In6PdRhBa2(101) surface [Immm], outermost layer half a plane of Pd, subsurface 2 In by DFT-r2SCAN → vacuum work function 3.69 eV
B2 RhYb(100) surface, outermost layer half a plane of Yb, subsurface Rh by DFT-r2SCAN → vacuum work function 2.58 eV
AlHfSc2C(100) surface [P4/mmm], outermost layer ScHfC, subsurface ScAl by DFT-r2SCAN → vacuum work function 3.72 eV
AlZrPt2(0001) surface [P63/mmc], outermost layer Pt, subsurface Al by DFT-r2SCAN → vacuum work function 4.55 eV
YBCO (Ba2YCu3O7), (001) surface, ending in Cu over 2 O by DFT-r2SCAN → vacuum work function 5.72 eV [measured: Ba2YCu3O7 (Pmmm): work function = 6.1 eV (approximate)]
AlAu2U(100) surface [Pnma], outermost layer U, subsurface Al by DFT-r2SCAN → vacuum work function 3.11 eV
Hf2NbC3 [P-3m1], (0001) surface, ending in half a plane of Nb over C by DFT-r2SCAN → vacuum work function 3.02 eV
Al7Fe2MgLa(110) surface [Pbam], outermost layer Fe, subsurface Al by DFT-r2SCAN → vacuum work function 4.13 eV
hexagonal AlPdY(11-21) surface [P-62m], outermost layer Al, subsurface Pd by DFT-r2SCAN → vacuum work function 4.02 eV
Sc2TeS(01-15) surface [R3m], outermost layer Te, subsurface Sc2S by DFT-r2SCAN → vacuum work function 3.40 eV
Sr2MgReO6 [C2/m], (20-1) surface, ending in half a plane of Mg over SrO2 by DFT-r2SCAN → vacuum work function 2.05 eV
NbZrO4(101) surface [I41md], outermost layer Zr, subsurface O by DFT-r2SCAN → vacuum work function 2.11 eV
HgHf2(103) surface [I4/mmm], outermost layer HgHf2, subsurface HgHf2 by DFT-r2SCAN → vacuum work function 4.34 eV
TaW3 [Cmcm], (010) surface, ending in TaW3 over TaW3 by DFT-r2SCAN → vacuum work function 4.76 eV
MgCa3Sr4(001) surface [P4/mmm], outermost layer Ca, subsurface Sr and Mg by DFT-r2SCAN → vacuum work function 2.73 eV
CdCo3N(111) surface [Pm-3m], outermost layer half a plane of N, subsurface Co3Cd by DFT-r2SCAN → vacuum work function 4.90 eV
BaCu9Ge4 [I4/mcm], (101) surface, ending in Ba over Cu2Ge by DFT-r2SCAN → vacuum work function 2.99 eV
AlGd(100) surface [Pbcm], outermost layer Al, subsurface Gd by DFT-r2SCAN → vacuum work function 3.18 eV
Ga5CoU(100) surface [P4/mmm], outermost layer 3 Ga, subsurface UCoGa2 by DFT-r2SCAN → vacuum work function 4.53 eV
Ru2Sn3 [P-4c2], (102) surface, ending in Sn over Sn and Sn by DFT-r2SCAN → vacuum work function 4.42 eV
half-Heusler NbRuSb [F-43m], (111) surface, ending in Sb over Ru by DFT-r2SCAN → vacuum work function 4.73 eV
Ga2CuZr(001) surface [P4/mmm], outermost layer 2 Ga, subsurface ZrCu by DFT-r2SCAN → vacuum work function 4.65 eV
Pd2Zr(101) surface [I4/mmm], outermost layer Pd, subsurface Zr by DFT-r2SCAN → vacuum work function 4.40 eV
Sc3AsP2 [P-3m1], (0001) surface, ending in half a plane of As over Sc by DFT-r2SCAN → vacuum work function 5.50 eV